Calculated properties

Ni$_{2}$TiHf$_{2}$ (#71) by PBEsol+DMFT → largest lasting moment of a d shell in the paramagnet 0.126 μB, largest instantaneous moment of a d shell 1.636 μB, mass enhancement of the quasiparticles 1.097
Pt$_{2}$RhGe$_{4}$ (#12) by WC → density of states within about 0.2 eV of the Fermi level 0.259 states/eV per atom
Sc$_{6}$TeO$_{12}$ (#148) by DFT (PBEsol) → calculated widest gap near the Fermi level 3.519 eV, calculated gap between filled and empty levels 3.519 eV
In3GaAl3N7 (R3m), neutral In interstitial, 42-atom cell by r2SCAN meta-GGA → largest shift of a host atom 1.519 Å
Cu$_{2}$AgY$_{5}$ (#140), neutral Va$_\text{Cu}$ center, cell size N$_{atoms}$ = 32 by r²SCAN+SOC → density of states within about 0.4 eV of the Fermi level 1.133 states/eV per atom
CuNi$_{3}$Fe$_{2}$ (#123) by PET-OMat-S (machine-learned potential) → bulk modulus 168 GPa
InGa4As4Sb (Cm), neutral In-on-As antisite (site 2 of 4), 30-atom cell by r2SCAN meta-GGA → mean outward shift of the defect site's first shell of neighbours 0.108 Å, largest shift of a host atom 0.168 Å
Pd$_{2}$PtRu$_{3}$Si$_{3}$ (#6) by DFT (PBEsol) → density of states within about 0.4 eV of the Fermi level 0.702 states/eV per atom
CoNbGe (#216) by DFT (PBEsol) → lowest optical phonon at the zone centre (negative if imaginary) 235.0 cm⁻¹
ordered Ta$_{0.75}$Nb$_{0.25}$Mo (#123) by GAM → density of states within about 0.4 eV of the Fermi level 0.864 states/eV per atom
Sr$_{2}$SiF$_{8}$(001) (#12), 13.1 Å thin film by sX-LDA → electron affinity 0.63 eV
ZnBeS$_{2}$(100) (#33), 15.5 Å thin film by WC → ionization energy 6.26 eV
Bi$_{2}$Ni$_{3}$Te$_{2}$, thin film exposing the (001) face, around 12 Å in thickness, indices relative to the ordered structure's axes by v2-sregTM → work function 4.31 eV
AuScY$_{2}$(010) (#44), 12.7 Å thin film by DFT-LDA (remark: doubtful: it includes the strain energy of another functional's geometry) → surface energy 1.14 J/m2
MgZnS2 (Pmn21), (110) surface, 10.1 Å film by DFT (PBEsol) → electron affinity 3.42 eV
NbTiHfSi$_{6}$ (#8), neutral Va$_\text{Si}$ center (next to 4 Hf, 4 Si and 1 Ti), cell size N$_{atoms}$ = 36 by r²SCAN-L → density of states within about 0.4 eV of the Fermi level 0.595 states/eV per atom